Computed values

Al2Ti (space group Cmmm), Ti on Al's site paired with one Al vacancy, with the a axis shorter than b by r2SCAN + transition-state theory with r2SCAN vibrations (remark: this method missed its lab check on diffusion in compounds; uses lower magnetic states in which it wasn't relaxed) => base-10 logarithm of the b-axis defect diffusivity in cm²/s at 300 °C -19.0
titanium trialuminide (space group I4/mmm), Vac_Ti defect, D022 structure by RPBE + transition-state theory with r2SCAN vibrations (remark: the same calculation in r2SCAN missed its lab check on diffusion in compounds) => log₁₀(Dd / cm² s⁻¹) of the defect itself at 300 °C, perpendicular to the c axis -23.6